Computed values

- NbPt2Al3 [Pmc21, No. 26], (110)-oriented surface, 11.2 Å thick film: DFT (PBE) density of states N(E) averaged over approximately E_F ± 0.2 eV 0.555 states/eV per atom
- pyrite PdSe2, (001)-oriented surface, 9.2 Å thick film: DFT-LDA surface energy γ 0.46 J/m^2
- NaSbSeTe [R3m, No. 160]: DFT-LDA CBM effective mass 0.14 m₀
- β-GaS [P63/mmc, No. 194], point defect Ge_Ga, (0001)-oriented, in-plane biaxial strain of -2.25%, 1 of 16 sites doped: SevenNet-0+D3(BJ) (machine-learned potential) substitution energy 0.49 eV
- PdNiSi2 [Pmn21, No. 31]: DFT (PBEsol) atomic volume 13.2 Å^3/atom
- CrB-type NbB [Cmcm, No. 63], (001)-oriented surface, 7.9 Å thick film: DFT (PBE) ⟨d_NN⟩ 2.065 Å, height difference between the highest and lowest nuclei in the film 6.208 Å, minimum interatomic distance 1.768 Å
- Cd5HgS6 [Pm]: MACE-MPA-0+D3(BJ) (machine-learned potential) atomic volume 25.5 Å^3/atom
- CaBiS2F [P4/nmm, No. 129], sheet, 1 monolayer: HSE03 electron affinity χ 4.07 eV
- BaIr2P2 [I4/mmm, No. 139], point defect As_P, 10% As doping: r2SCAN meta-GGA density of states N(E) averaged over approximately E_F ± 0.4 eV 0.441 states/eV per atom
- CrB4 [Immm, No. 71], (110)-oriented surface, 7.2 Å thick film: DFT (PBE) (remark: doubtful: it includes the strain energy of another functional's geometry) surface energy γ 2.40 J/m^2
- 1T-SnSe2 [P-3m1], sheet, 1 layer: r²SCAN+rVV10 electron affinity χ 5.28 eV [measured: SnSe2 (P-3m1): electron affinity = 5.18 eV (n-type)]
- Fe5CoNi4 [P2/m]: MEAM (force field) (remark: without LO-TO splitting) ω_max(Γ) 293 cm⁻¹
- CsCl-type MgPd [Pm-3m, No. 221], (110)-oriented surface, 6.8 Å thick film: DFT (PBE) density of states N(E) averaged over approximately E_F ± 0.2 eV 0.393 states/eV per atom
- Ag, (0001) film, thickness ≈ 12 Å, Al substituted for the outermost Ag: DFT (PBEsol) ⟨d_NN⟩ 2.816 Å, height difference Δz between the highest and lowest atoms 9.288 Å, shortest interatomic distance between a substituted site and the remainder of the film 2.802 Å
- W [Im-3m], neutral W vacancy, 32-atom cell, from the pure elements: PET-OMAD-S (machine-learned potential) E_f 3.48 eV [measured: W (bcc, Im-3m): vacancy formation energy = 3.6 eV (quenching)]
- MnO, (001) film, ca. 11 Å thick: DFT (PBEsol) (remark: not the ground state) work function 3.01 eV